Computed values

At the r2SCAN meta-GGA level, C15 HfNi2 shows a D(E_F) of 0.552 states/eV per atom.
According to DFT (PBE), Fe2Co3Ni (Cm, monoclinic) (+2.25% biaxial strain in the (100) plane, other dimensions held) has a D(E_F) of 0.941 states/eV per atom, a degree of spin polarisation around E_F of -66.85 %, a highest spin magnetic moment among all atomic sites of 2.695 μB and a mean in-plane stress σ_∥ (positive = tensile) of 9.016 GPa.
At the DFT-LDA level, VNiCu (Imm2) (+1.5% uniaxial strain along [001]) shows a D(E_F) of 0.671 states/eV per atom, a mean Fermi velocity ⟨v_F⟩ of 3.531 10⁵ m/s, an elastic strain energy of 2.166 meV per atom and a stress along the uniaxial loading direction (positive for tension) of 4.042 GPa.
Experimentally, TiN (Fm-3m) at ambient pressure has a shear modulus of 210 GPa (polycrystal, 298 K) and a Young's modulus of 440 GPa. Experimentally, TiN (cubic, Fm-3m) at ambient pressure has a C11 of 625 GPa and a C12 of 165 GPa. According to DFT (PBE), TiN (Fm-3m, cubic) (at 9 GPa) has a D(E_F) of 0.416 states/eV per atom, a mean Fermi velocity ⟨v_F⟩ of 7.207 10⁵ m/s, a G_H of 204.4 GPa, a polycrystalline Young's modulus (Hill) of 504.3 GPa, an elastic stiffness constant C11 of 670.7 GPa and an elastic stiffness constant C12 of 137.7 GPa.
At the DFT-LDA level, rock-salt GaTe shows a D(E_F) of 0.375 states/eV per atom and a mean Fermi velocity ⟨v_F⟩ of 12.10 10⁵ m/s.
According to DFT (PBE), ZnSiPAs (R3m) has a D(E_F) of 0.269 states/eV per atom and a mean Fermi velocity ⟨v_F⟩ of 4.449 10⁵ m/s.
According to revPBE+D3(BJ), CdCu3O4 (Pm, monoclinic) (at 15 GPa) has a D(E_F) of 0.836 states/eV per atom.
At the DFT (PBEsol) level, SrPd5 (P6/mmm, hexagonal) (remark: doubtful) shows a D(E_F) of 0.906 states/eV per atom.
According to DFT (PBEsol), WTiO4 (Cmmm) (-2% biaxial strain in the (010) plane) has a D(E_F) of 0.590 states/eV per atom.
According to optB88-vdW, Ti3NiSi4 (Pm, monoclinic) (at 7.5 GPa) has a D(E_F) of 0.474 states/eV per atom.
At the DFT (PBEsol) level, PdNi3Ge4 (Pm, monoclinic) (at 5 GPa) shows a D(E_F) of 0.259 states/eV per atom.
According to DFT (PBE), Cs2ZrF4Br2 (P4/mmm, tetragonal) has a D(E_F) of 0.431 states/eV per atom.
According to SCAN, Pd3Cd3Sb2 (Pm, monoclinic) has a D(E_F) of 0.369 states/eV per atom.
According to PBE+D3(BJ), CdGeS2 (I4/mcm, tetragonal) (+1.5% uniaxial strain along [001]) has a D(E_F) of 0.368 states/eV per atom, an elastic strain energy of 1.778 meV per atom and a stress along the uniaxial loading direction (positive for tension) of 1.516 GPa.
According to DFT-LDA, CuSnAlAs2 (Pmmm) (remark: doubtful) has a D(E_F) of 0.455 states/eV per atom.
At the DFT-LDA level, Pb2TiVS6 (Pmm2, orthorhombic) shows a D(E_F) of 0.324 states/eV per atom, a degree of spin polarisation around E_F of 73.48 % and a highest spin magnetic moment among all atomic sites of 0.683 μB.
At the DFT-LDA level, TiSiS2 (Pmm2) shows a D(E_F) of 0.171 states/eV per atom and a mean Fermi velocity ⟨v_F⟩ of 4.064 10⁵ m/s.
At the DFT (PBE) level, MoWSb2 (P-3m1) (on the lattice of CrWSb2) (remark: doubtful) shows a D(E_F) of 0.833 states/eV per atom.
According to vdW-DF-cx, PtNi3Ge4 (Pm) (+3% biaxial strain in the (001) plane) has a D(E_F) of 0.307 states/eV per atom.
At the DFT-LDA level, NbMnCoGa (F-43m, cubic) shows a D(E_F) of 0.116 states/eV per atom.
At the DFT (PBEsol) level, TaZr2CN2 (P3m1, trigonal) (at 6 GPa) shows a D(E_F) of 0.281 states/eV per atom.
According to LAK, ScGe2InTe5 (P3m1, trigonal) has a D(E_F) of 0.100 states/eV per atom.
According to DFT (PBE), Zr3TiGaAl3 (Pm) has a D(E_F) of 0.755 states/eV per atom.
According to r2SCAN meta-GGA, NbZrCN (P4/mmm) has a D(E_F) of 0.340 states/eV per atom and a mean Fermi velocity ⟨v_F⟩ of 8.162 10⁵ m/s.
According to DFT-LDA, NaCl-type YS has a D(E_F) of 0.437 states/eV per atom and a mean Fermi velocity ⟨v_F⟩ of 9.082 10⁵ m/s.
At the DFT-LDA level, VS2 (P-3m1) shows a D(E_F) of 0.678 states/eV per atom and a mean Fermi velocity ⟨v_F⟩ of 3.581 10⁵ m/s.
According to r2SCAN meta-GGA, CoSb6S2 (P-62m) has a D(E_F) of 0.525 states/eV per atom.
At the r2SCAN meta-GGA level, Mn4Co4CN (P4/mmm, tetragonal) (at 1.5 GPa) shows a D(E_F) of 0.348 states/eV per atom, a degree of spin polarisation around E_F of -25.27 % and a highest spin magnetic moment among all atomic sites of 3.029 μB.
At the DFT-LDA level, ReTe2 (P-3m1, trigonal) shows a D(E_F) of 0.831 states/eV per atom, a mean Fermi velocity ⟨v_F⟩ of 2.974 10⁵ m/s, a degree of spin polarisation around E_F of 33.92 %, a highest spin magnetic moment among all atomic sites of 0.784 μB and a relative total energy (R3m phase taken as zero) of 122.0 meV per atom.
At the PBE+D3(BJ) level, Cs2AuSbCl6 (P4/mmm, tetragonal) (at 3 GPa) (remark: doubtful) shows a D(E_F) of 0.133 states/eV per atom.
According to rSCAN, simple cubic Ge has a D(E_F) of 0.462 states/eV per atom and an elastic stiffness constant C44 of 16.86 GPa.
Experimentally, Sb (R-3m) has a shear modulus of 19.719 GPa (wire) and a Young's modulus of 77.8 GPa. At the TPSS level, simple cubic Sb shows a D(E_F) of 0.478 states/eV per atom, a mean Fermi velocity ⟨v_F⟩ of 16.22 10⁵ m/s, a G_H of 22.02 GPa, a polycrystalline Young's modulus (Hill) of 58.73 GPa, an elastic stiffness constant C11 of 146.2 GPa and an elastic stiffness constant C12 of 15.05 GPa.